[DFT (PBEsol)] Sb2S3, sheet, +1.2% uniaxial strain along a shortest lattice vector: mean distance to the nearest neighbour = 2.692 Å, height between the outermost atoms = 6.440 Å, shortest distance from S to its first shell of neighbours = 2.647 Å, longest distance from S to its first shell of neighbours = 2.871 Å, transverse strain in the plane = -0.351 %